Q: What does r2SCAN+rVV10//rev-vdW-DF2 give for the reaction Ta((CH3)3CN)(NH2)* → Ta((CH3)3CN)* + NH2* on N-terminated ε-TaN(10-11) (remark: this method puts whole depositions too far uphill)?
A: The reaction energy (each species adsorbed separately) is 0.19 eV.